[r²SCAN] Zr2N2Po (P42/nmc): formation enthalpy = -1.53 eV per atom
[r²SCAN] TcLiP (P4/nmm): formation enthalpy = -0.62 eV per atom
[r²SCAN] YScCu2 (Fm-3m): formation enthalpy = -0.22 eV per atom
[r²SCAN] Hg3S2F2 (I213): formation enthalpy = -0.90 eV per atom
[r²SCAN] SrSiO2(OH)2 (Fdd2): formation enthalpy = -2.44 eV per atom
[r²SCAN+rVV10] Y2MgAs2Te (P4/nmm): formation enthalpy = -1.53 eV per atom
[r²SCAN+rVV10] PdNiP4 (P21/c): formation enthalpy = -0.43 eV per atom
[PBEsol] In3Ta6C4 (P-6m2): formation enthalpy = -0.51 eV per atom
[r²SCAN] TiZrHfN3 (P3112): formation enthalpy = -1.89 eV per atom
[HSEsol] Sc24GeTe12S23 (Pmm2): formation enthalpy = -1.84 eV per atom
[r²SCAN] Na2SiTe3 (P42/mcm): formation enthalpy = -0.46 eV per atom
[r²SCAN+U] Li3Mn2Al3O8 (R-3m): formation enthalpy = -2.68 eV per atom